Computed values

We ran vdW-DF2 on InSiTe$_{3}$ (P$\bar{3}$1m) (-2.4% uniaxial strain along [1-100]) and found that its ΔE vs. the undeformed cell is 3.311 meV per atom and its uniaxial stress (+ tensile, − compressive) is -1.268 GPa.